First-principles data

- SnIrCa (space group P31m), neutral tin vacancy, simulation box of 27 atoms: rev-vdW-DF2 density of states within about 0.4 eV of the Fermi level 0.472 states/eV per atom
- Al₄CuCo₃ (space group P2/m), nickel replacing copper, 1-in-4 replacement: r2SCAN density of states within about 0.4 eV of the Fermi level 0.487 states/eV per atom
- CsCl-type RuSi, scandium replacing ruthenium, 1-in-16 replacement: HSE06 density of states within about 0.4 eV of the Fermi level 0.213 states/eV per atom
- Ga₂InTe₄ (space group I4̄), neutral gallium vacancy, simulation box of 35 atoms: AM05 density of states within about 0.4 eV of the Fermi level 0.285 states/eV per atom
- AlCaSi (space group I4₁md), gallium replacing silicon, 1-in-10 replacement: PBEsol density of states within about 0.4 eV of the Fermi level 0.400 states/eV per atom
- IrLaCa₂Sr (space group P4/mmm): r2SCAN density of states within about 0.4 eV of the Fermi level 0.684 states/eV per atom
- Sn₄IrNi₃La₂ (space group C222), lead replacing tin (site 2 of 3), 1-in-12 replacement: HSE06 density of states within about 0.4 eV of the Fermi level 0.501 states/eV per atom
- CuNi₄La (space group P6̄m2), manganese replacing copper, 1-in-6 replacement: r2SCAN+rVV10 density of states within about 0.4 eV of the Fermi level 0.765 states/eV per atom, spin polarisation near the Fermi level -41.22 %, net spin moment of the cell 10.22 μB, largest spin moment on one atom 3.697 μB
- NbS (space group P3m1), Hf substituting for Nb, 1 in 18: r2SCAN+SOC density of states within about 0.4 eV of the Fermi level 0.575 states/eV per atom
- TaNbRu4Rh2 (space group P4/mmm), W substituting for Nb, 1 in 4: r2SCAN density of states within about 0.4 eV of the Fermi level 0.877 states/eV per atom
- MnMo₅Nb₆ (space group Immm), neutral manganese-on-molybdenum antisite defect (site 1 of 3), simulation box of 24 atoms: HSE06 density of states within about 0.4 eV of the Fermi level 0.572 states/eV per atom
- InCuAu (space group I4mm), nickel replacing copper, 1-in-9 replacement: rMS-RPBEl density of states within about 0.4 eV of the Fermi level 0.327 states/eV per atom
- TiMo3Te8 (space group P-6m2), neutral Mo vacancy (site 2 of 2), 36-atom cell: r2SCAN+SOC density of states within about 0.4 eV of the Fermi level 0.488 states/eV per atom
- NiV (space group P4/nmm): LDA density of states within about 0.4 eV of the Fermi level 0.956 states/eV per atom
- Al₂Ni₃Co₂ (space group C2/m), neutral oxygen interstitial defect, simulation box of 28 atoms: PBEsol density of states within about 0.4 eV of the Fermi level 0.864 states/eV per atom, spin polarisation near the Fermi level -35.59 %, net spin moment of the cell 11.49 μB, largest spin moment on one atom 1.429 μB
- Al₂OsB₂ (space group P4/mbm): HSE06 density of states within about 0.4 eV of the Fermi level 0.154 states/eV per atom